{"compound": "IrCuGa2", "space_group": "Cmme, No. 67", "method": "r2SCAN", "E_form [eV atom⁻¹]": -0.36}
{"compound": "magnesium zirconate", "space_group": "R3c, No. 161", "method": "r2SCAN", "E_form [eV atom⁻¹]": -3.39}